DFT results

Mg2Ge3O8 in #12 by AFQMC on the volume (against r²SCAN) -> AFQMC volume correction 0.1 %
Mg2CaP2 in #164 by AFQMC on the volume (against r²SCAN+rVV10) -> AFQMC volume correction 0.1 %